DFT results

formula; case; functional; remark; initial-state contribution to the Cl 2p3/2 core-level shift relative to Cl bonded to S in gas-phase SOCl2 [eV]
OH-terminated amorphous HfO2 (6.7 OH nm⁻²); "Cl atom (bonded to S; accepting an H bond from O; one of 2 alike) of intact adsorbed SOCl2, surface coverage 0.84 nm⁻²"; r2SCAN ΔSCF on r2SCAN+rVV10 geometries; "not checked against measurements; one small patch, and a learned potential made the glass; at best metastable, as a reacted form is lower"; -0.31